Sc$_{5}$Co$_{4}$Sn (P4/mmm) by HSE06 (remark: doubtful: it relaxed to a cell whose proportions differ from the given one's by over 8%) -> magnetization M 0.19 μB per atom
CrCu$_{2}$Pd (Fm-3m) by TASK (remark: not the ground state) -> magnetization M 1.13 μB per atom
CuGeF$_{4}$ (C2/c), lattice fixed to that of MnGeF$_{4}$ by PBEsol -> magnetization M 0.17 μB per atom
CsVCl3 (P63/mmc) by HSE06 -> magnetization M 0.40 μB per atom
manganese diboride (MnB$_{2}$) (P6/mmm), lattice fixed to that of NbB$_{2}$ by PBEsol -> magnetization M 0.94 μB per atom; vs experiment: unstrained MnB2 (P6/mmm): saturation moment per atom = 0.19 μB (per Mn atom, corrected for Mn3B4 impurity)
Ru2Al2Co (R3m) by BEEF-vdW -> magnetization M 0.19 μB per atom
potassium hexafluoroiridate(V) (KIrF$_{6}$) (R-3m) by r2SCAN -> magnetization M 0.25 μB per atom
Pd$_{3}$NiAu$_{2}$ (P4/mmm), FM ordering by PBEsol -> magnetization M 0.23 μB per atom
NaMnAsO$_{4}$ (I-4), parallel magnetic moments by PBEsol -> magnetization M 0.71 μB per atom
Sc$_{3}$Cu$_{4}$ (I4/mmm), +1.6% biaxial strain parallel to (001) by rev-vdW-DF2 -> magnetization M 0.12 μB per atom
Ti$_{3}$Se$_{4}$ (C2/m), +1.5% [001] uniaxial strain, lateral dimensions fixed by PBEsol -> magnetization M 0.02 μB per atom
VAu$_{4}$ (C2/m), +1% biaxial strain parallel to (100) by LDA -> magnetization M 0.00 μB per atom; vs experiment: unstrained VAu4 (phase not stated): saturation moment per atom = 0.166 μB (4.2 K, at 44 kOe, ordered by annealing under compression)
Rb$_{2}$NiPbO$_{4}$ (P2/m) by PBEsol -> magnetization M 0.25 μB per atom
FeGe2MnZr (I-4m2), at 3 GPa by r2SCAN -> magnetization M 0.99 μB per atom
ScTi2VO6 (R3), R3 order with 88% unlike pairs by HSE06 (remark: doubtful: the run may have ended in a false, metastable or unconverged electronic or spin state) -> magnetization M 0.20 μB per atom
hexagonal cesium nickel trifluoride (P6$_{3}$/mmc), FM ordering by HSE06 -> magnetization M 0.40 μB per atom; vs experiment: CsNiF3 (phase not stated): saturation moment per atom = 0.12 μB (4.2 K, not the form ordering near 2.7 K)
CaAu3Ni2 (P6/mmm) by PBEsol -> magnetization M 0.05 μB per atom
Zn$_{2}$SbMn$_{3}$O$_{8}$ (R-3m) by rev-vdW-DF2 (remark: not the ground state) -> magnetization M 0.99 μB per atom
FePt$_{2}$Ag (P4/mmm) by PBEsol -> magnetization M 0.87 μB per atom
monoclinic gadolinium niobate, -1% uniaxial deformation along [010] by r2SCAN -> magnetization M 1.17 μB per atom
Co$_{2}$PtNi (P4/mmm) by r2SCAN -> magnetization M 1.30 μB per atom
TiMnIrCu (P4$_{2}$/mmc) by r2SCAN+rVV10 (remark: doubtful) -> magnetization M 0.72 μB per atom
LaMn$_{2}$GeSi (I4mm) by PBEsol+SOC -> magnetization M 0.70 μB per atom
MnIrPt$_{6}$ (I4/mmm), +2.4% biaxial strain parallel to (001) by LDA -> magnetization M 0.00 μB per atom
BaMoSe$_{3}$ (P6$_{3}$/mmc), under 4 GPa pressure by PBEsol -> magnetization M 0.24 μB per atom
FeIr2 (P-3m1), spins parallel by PBEsol+SOC -> magnetization M 0.75 μB per atom
PuO (R-3m) by HSE06 (remark: doubtful: the cells may be in different spin or electronic states, so their differences needn't come from the stated change) -> magnetization M 0.00 μB per atom
Cu$_{2}$MnGa (Fm-3m) by rVV10 -> magnetization M 0.89 μB per atom
VPd3 (Pm-3m), -0.5% biaxial strain in the (001) plane by PBEsol+SOC -> magnetization M 0.31 μB per atom
PuPt2 (Fd-3m) by PBEsol+SOC -> magnetization M 1.57 μB per atom
MnFe4PdPt2 (Pmmm) by OFR2 -> magnetization M 2.03 μB per atom
LiCrS2 (C2/m), at 6 GPa by mBJ -> magnetization M 0.00 μB per atom